Calculated properties

- Li4Y3NpTe8 (space group No. 166): r²SCAN+rVV10 hole effective density of states (Nv) at 300 K 4.4e+19 per cm³, energy separation to the next valence band of the same spin 0.00 eV, absolute energy difference between the majority- and minority-spin VBMs 0.57 eV
- CaTi4O8 (space group No. 12): r²SCAN+U hole effective density of states (Nv) at 300 K 2.8e+20 per cm³, energy separation to the next valence band of the same spin 0.04 eV
- Rb3In3RhO8 (space group No. 166): r2SCAN meta-GGA hole effective density of states (Nv) at 300 K 2.2e+20 per cm³, energy separation to the next valence band of the same spin 0.00 eV, absolute energy difference between the majority- and minority-spin VBMs 0.21 eV
- AcPaMo2O8 (space group No. 82): r²SCAN+U hole effective density of states (Nv) at 300 K 5.5e+20 per cm³, energy separation to the next valence band of the same spin 0.20 eV, absolute energy difference between the majority- and minority-spin VBMs 1.87 eV
- TmNi2SbO6 (space group R3): r²SCAN+U hole effective density of states (Nv) at 300 K 1.4e+21 per cm³, energy separation to the next valence band of the same spin 0.00 eV, absolute energy difference between the majority- and minority-spin VBMs 0.07 eV
- TlWF6 (space group P-1): r²SCAN+U hole effective density of states (Nv) at 300 K 6.2e+20 per cm³, energy separation to the next valence band of the same spin 2.34 eV, absolute energy difference between the majority- and minority-spin VBMs 2.23 eV
- Rb3BiPu2O9 (space group No. 156): r2SCAN meta-GGA hole effective density of states (Nv) at 300 K 8.5e+20 per cm³, energy separation to the next valence band of the same spin 0.00 eV, absolute energy difference between the majority- and minority-spin VBMs 0.38 eV
- Fr2LiAmI6 (space group No. 225): r²SCAN+rVV10 hole effective density of states (Nv) at 300 K 2e+20 per cm³, energy separation to the next valence band of the same spin 0.00 eV, absolute energy difference between the majority- and minority-spin VBMs 0.36 eV
- Ra2MnNpO6 (space group No. 225): r²SCAN+U hole effective density of states (Nv) at 300 K 1.5e+21 per cm³, energy separation to the next valence band of the same spin 0.00 eV, absolute energy difference between the majority- and minority-spin VBMs 1.12 eV
- LiTl2MoF6 (space group No. 225): r²SCAN+U hole effective density of states (Nv) at 300 K 1.8e+21 per cm³, energy separation to the next valence band of the same spin 0.00 eV, absolute energy difference between the majority- and minority-spin VBMs 1.14 eV
- Na2LiNpCl8 (space group No. 10): r²SCAN+rVV10 hole effective density of states (Nv) at 300 K 3.8e+20 per cm³, energy separation to the next valence band of the same spin 0.22 eV, absolute energy difference between the majority- and minority-spin VBMs 0.05 eV
- RbAg2VBr6 (space group No. 1): r²SCAN+U+rVV10 hole effective density of states (Nv) at 300 K 5.6e+19 per cm³, energy separation to the next valence band of the same spin 0.18 eV, absolute energy difference between the majority- and minority-spin VBMs 0.03 eV
- CsPb2TiCl8 (space group No. 2): r²SCAN+U+rVV10 hole effective density of states (Nv) at 300 K 1.9e+20 per cm³, energy separation to the next valence band of the same spin 1.21 eV, absolute energy difference between the majority- and minority-spin VBMs 1.25 eV
- TiVO4 (space group No. 1): r²SCAN+U hole effective density of states (Nv) at 300 K 3.3e+20 per cm³, energy separation to the next valence band of the same spin 0.04 eV, absolute energy difference between the majority- and minority-spin VBMs 1.46 eV
- CeOBr (space group P4/nmm): r²SCAN+rVV10 hole effective density of states (Nv) at 300 K 6e+20 per cm³, energy separation to the next valence band of the same spin 0.00 eV
- FeICl5 (space group No. 15): r²SCAN+U+rVV10 hole effective density of states (Nv) at 300 K 3.6e+19 per cm³, energy separation to the next valence band of the same spin 0.26 eV, absolute energy difference between the majority- and minority-spin VBMs 0.55 eV
- Y2CuGe4O12 (space group No. 2): r2SCAN meta-GGA hole effective density of states (Nv) at 300 K 2.1e+20 per cm³, energy separation to the next valence band of the same spin 0.44 eV, absolute energy difference between the majority- and minority-spin VBMs 0.20 eV
- CsScVI6 (space group No. 149): r²SCAN+U+rVV10 hole effective density of states (Nv) at 300 K 7.1e+20 per cm³, energy separation to the next valence band of the same spin 0.00 eV, absolute energy difference between the majority- and minority-spin VBMs 0.69 eV
- Cs2CeNp2Se6 (space group No. 12): r²SCAN+rVV10 hole effective density of states (Nv) at 300 K 1.4e+21 per cm³, energy separation to the next valence band of the same spin 0.00 eV, absolute energy difference between the majority- and minority-spin VBMs 1.20 eV
- CaV(BO3)2 (space group No. 2): r²SCAN+U hole effective density of states (Nv) at 300 K 1.6e+20 per cm³, energy separation to the next valence band of the same spin 1.29 eV, absolute energy difference between the majority- and minority-spin VBMs 1.29 eV
- C13H9CoN5O5 (space group No. 15): r²SCAN+rVV10 hole effective density of states (Nv) at 300 K 8e+20 per cm³, energy separation to the next valence band of the same spin 0.00 eV, absolute energy difference between the majority- and minority-spin VBMs 0.18 eV
- Cs5AmO6 (space group No. 12): r2SCAN meta-GGA hole effective density of states (Nv) at 300 K 4.2e+20 per cm³, energy separation to the next valence band of the same spin 0.85 eV, absolute energy difference between the majority- and minority-spin VBMs 0.93 eV
- Na3Y2USe6 (space group C2/m): r²SCAN+rVV10 hole effective density of states (Nv) at 300 K 7.1e+20 per cm³, energy separation to the next valence band of the same spin 0.00 eV, absolute energy difference between the majority- and minority-spin VBMs 2.07 eV
- Fr2TaBr6 (space group No. 225): r²SCAN+rVV10 hole effective density of states (Nv) at 300 K 6.6e+20 per cm³, energy separation to the next valence band of the same spin 2.25 eV, absolute energy difference between the majority- and minority-spin VBMs 2.30 eV